LiCa2NTe (P4/mmm, No. 123)
functional: GGA-PBEsol
energy of formation: -1.16 eV/atom

Pb3CdSnS5 (R3m, No. 160), +1% uniaxial strain parallel to [0001]
functional: HSE
remark: without LO-TO splitting
top optical phonon: 247 cm-1

Zn2SnGeN4 (I-4)
functional: r²SCAN
remark: doubtful
mean electronic relative permittivity: 6.436
long-wavelength refractive index (mean over directions): 2.537

SrMo2Si2C (P4/mmm, No. 123)
functional: PET-OMAD-S (machine-learned potential)
elastic constant C44: 84.35 GPa
Poisson's ratio (Hill average): 0.228
longitudinal speed of sound in a polycrystal: 6.678 km/s
transverse speed of sound in a polycrystal: 3.966 km/s
elastic Debye temperature: 517.8 K

CaLaBiTe (R3m, No. 160)
functional: DFT-LDA
volume: 32.5 Å³/atom

MoNbCSn (P-3m1, No. 164)
functional: PET-MAD-S 1.6 (machine-learned potential)
volume: 15.3 Å³/atom

V5Ni (P2/m, No. 10), +1% biaxial strain parallel to (001)
functional: GGA-PBEsol
remark: doubtful: it relaxed to a cell whose proportions differ from the given one's by over 8%
lowest optical phonon at the zone centre (negative if imaginary): 142.2 cm⁻¹

AuSn2In (I4/mmm, No. 139), at the lattice parameters of AuAg2In
functional: AM05
density of states within about 0.2 eV of the Fermi level: 0.368 states/eV per atom

Ba2SrMn2O8 (R-3m), -0.75% biaxial strain in the (0001) plane
functional: r²SCAN
volume: 14.9 Å³/atom

FrKAg2Te2 (P-3m1, No. 164)
functional: r2SCANh
volume: 35.3 Å³/atom

HRhS2 (Pmn21)
functional: r2SCAN+D3(BJ)
mean electron mass: 0.34 m_e

AuCrO2 (Cmcm)
functional: GGA-PBEsol
energy of formation: -1.29 eV/atom

Cu2O (Pn-3m), +3% biaxial strain in the (111) plane, other dimensions held
functional: GGA-PBEsol
calculated band gap: 0.40 eV
measured: unstrained Cu2O (Pn-3m): band gap = 2.1 eV (direct)

Y2NO (C2/m)
functional: BEEF-vdW
density of states within about 0.4 eV of the Fermi level: 0.264 states/eV per atom

Al2Ge (P-3m1, No. 164)
functional: r2SCAN+rVV10
density of states within about 0.2 eV of the Fermi level: 0.328 states/eV per atom
mean Fermi velocity: 11.13 10⁵ m/s

Ru2NiAl3 (P4/mmm, No. 123)
functional: r²SCAN
density of states within about 0.2 eV of the Fermi level: 0.530 states/eV per atom
Drude plasma energy (mean over directions): 5.499 eV
Drude plasma energy (in the basal plane): 5.969 eV
Drude plasma energy (along c): 4.413 eV
resistivity times mean free path, ρλ (mean over directions): 10.04 10⁻¹⁶ Ω m²
resistivity times mean free path, ρλ (in the basal plane): 8.313 10⁻¹⁶ Ω m²